We ran rev-vdW-DF2 on MoPtS6V (space group #8) and found that its mean density of states in a window of roughly ±0.2 eV centred on E_F is 0.342 states/eV per atom. When Ge2La4SSe (space group #65) is calculated with PBEsol, the mean density of states in a window of roughly ±0.2 eV centred on E_F is 0.309 states/eV per atom, the G_VRH is 37.57 GPa, the E_Hill is 95.39 GPa, the Poisson's ratio ν_H in the Hill approximation is 0.270, the longitudinal acoustic velocity (polycrystalline average) is 4.414 km s⁻¹ and the transverse wave speed c_T in a polycrystalline solid is 2.480 km s⁻¹.